DFT results

HfZrTiN3 (I4mm) was studied in SevenNet-0 (machine-learned potential), where its heat of formation equals -1.76 eV atom⁻¹.